Simulation summary

Task: estimate the r2SCAN+rVV10 result for a shorted Hf$_{0.5}$Zr$_{0.5}$O$_{2}$ FeCAP (Pca21 phase, (001) orientation) with RuAl(110) on both sides (8 cation planes thick, ordered alloy, CsCl-type RuAl strained to fit the film, abrupt single-domain model, polarization counted from cubic fluorite, at the interface that the polarization points away from) (remark: not checked against measurements).
Answer: areal density of O(film)–Al(electrode) contacts 7.6 per nm², smallest interatomic separation between film-side O and electrode-side Al 1.83 angstrom, mean contact distance d(O_film–Al_electrode) 1.86 angstrom, areal density of O(film)–Ru(electrode) contacts 11.4 per nm², smallest interatomic separation between film-side O and electrode-side Ru 2.14 angstrom and mean contact distance d(O_film–Ru_electrode) 2.22 angstrom

Task: estimate the r2SCAN+rVV10 result for ferroelectric t-PbZr$_{0.5}$Ti$_{0.5}$O$_{3}$(001) (P4mm) between (001)-oriented aluminum plates with no voltage across them (17 cation planes thick, ending in PbO, ordered alloy, fcc Al strained to fit the film, abrupt single-domain model, at the interface that the polarization points away from) (remark: not checked against measurements; an electrode reconstructed).
Answer: areal density of O(film)–Al(electrode) contacts 6.3 per nm², smallest interatomic separation between film-side O and electrode-side Al 1.72 angstrom, mean contact distance d(O_film–Al_electrode) 1.73 angstrom, areal density of Pb(film)–Al(electrode) contacts 6.3 per nm², smallest interatomic separation between film-side Pb and electrode-side Al 3.17 angstrom and mean contact distance d(Pb_film–Al_electrode) 3.17 angstrom

Task: estimate the r2SCAN+rVV10 result for ferroelectric t-PbTiO$_{3}$(001) (P4mm) between (001)-oriented aluminum plates with no voltage across them (17 cation planes thick, ending in TiO2, fcc Al strained to fit the film, abrupt single-domain model, at the interface that the polarization points away from) (remark: not checked against measurements).
Answer: areal density of O(film)–Al(electrode) contacts 13.3 per nm², smallest interatomic separation between film-side O and electrode-side Al 1.85 angstrom, mean contact distance d(O_film–Al_electrode) 1.85 angstrom, areal density of Ti(film)–Al(electrode) contacts 26.6 per nm², smallest interatomic separation between film-side Ti and electrode-side Al 2.99 angstrom and mean contact distance d(Ti_film–Al_electrode) 2.99 angstrom

Task: estimate the r2SCAN+rVV10 result for a slab of Pca2_1 HfO$_{2}$(111) in contact on both sides with the (111) surface of short-circuited aluminum electrodes (6 cation planes thick, fcc Al strained to fit the film, abrupt single-domain model, polarization counted from cubic fluorite, at the interface that the polarization points toward) (remark: not checked against measurements).
Answer: areal density of O(film)–Al(electrode) contacts 4.5 per nm², smallest interatomic separation between film-side O and electrode-side Al 1.83 angstrom, mean contact distance d(O_film–Al_electrode) 1.84 angstrom, areal density of Hf(film)–Al(electrode) contacts 22.3 per nm², smallest interatomic separation between film-side Hf and electrode-side Al 3.08 angstrom and mean contact distance d(Hf_film–Al_electrode) 3.28 angstrom

Task: estimate the r2SCAN+rVV10 result for a shorted Hf$_{0.5}$Zr$_{0.5}$O$_{2}$ FeCAP (Pca21 phase, (001) orientation) with RhAl(110) on both sides (8 cation planes thick, ordered alloy, CsCl-type RhAl strained to fit the film, abrupt single-domain model, polarization counted from cubic fluorite, at the interface that the polarization points away from) (remark: not checked against measurements).
Answer: areal density of O(film)–Al(electrode) contacts 10.1 per nm², smallest interatomic separation between film-side O and electrode-side Al 1.76 angstrom, mean contact distance d(O_film–Al_electrode) 1.87 angstrom, areal density of O(film)–Rh(electrode) contacts 7.6 per nm², smallest interatomic separation between film-side O and electrode-side Rh 2.13 angstrom and mean contact distance d(O_film–Rh_electrode) 2.24 angstrom

Task: estimate the r2SCAN+rVV10 result for ferroelectric t-KNbO$_{3}$(001) (P4mm) between (001)-oriented aluminum plates with no voltage across them (16 cation planes thick, ending in NbO2 below and KO above, fcc Al strained to fit the film, abrupt single-domain model, polarized toward the top interface, at the interface that the polarization points away from) (remark: not checked against measurements; an electrode reconstructed).
Answer: areal density of O(film)–Al(electrode) contacts 12.7 per nm², smallest interatomic separation between film-side O and electrode-side Al 1.94 angstrom, mean contact distance d(O_film–Al_electrode) 1.98 angstrom, areal density of Nb(film)–Al(electrode) contacts 25.4 per nm², smallest interatomic separation between film-side Nb and electrode-side Al 2.99 angstrom and mean contact distance d(Nb_film–Al_electrode) 3.00 angstrom

Q: What does r2SCAN+rVV10 give for a shorted capacitor of polar (Pca21) Hf0.5Zr0.5O2 (111) between Al(111) electrodes (6 cation planes thick, ordered alloy, fcc Al strained to fit the film, abrupt single-domain model, polarization counted from cubic fluorite, at the interface that the polarization points away from) (remark: not checked against measurements)?
A: The areal density of O(film)–Al(electrode) contacts is 6.6 per nm², the smallest interatomic separation between film-side O and electrode-side Al is 1.81 angstrom, the mean contact distance d(O_film–Al_electrode) is 1.85 angstrom, the areal density of Hf(film)–Al(electrode) contacts is 11.0 per nm², the smallest interatomic separation between film-side Hf and electrode-side Al is 3.32 angstrom and the mean contact distance d(Hf_film–Al_electrode) is 3.40 angstrom.

Task: estimate the r2SCAN+rVV10 result for a shorted ZrO$_{2}$ FeCAP (Pca21 phase, (001) orientation) with NiAl(110) on both sides (8 cation planes thick, CsCl-type NiAl strained to fit the film, abrupt single-domain model, polarization counted from cubic fluorite, at the interface that the polarization points toward) (remark: not checked against measurements; the electrode is strained by up to 7.8%; an electrode reconstructed; the film reconstructed here).
Answer: areal density of O(film)–Al(electrode) contacts 8.8 per nm², smallest interatomic separation between film-side O and electrode-side Al 1.83 angstrom, mean contact distance d(O_film–Al_electrode) 1.89 angstrom, areal density of O(film)–Ni(electrode) contacts 1.3 per nm², smallest interatomic separation between film-side O and electrode-side Ni 2.23 angstrom and mean contact distance d(O_film–Ni_electrode) 2.23 angstrom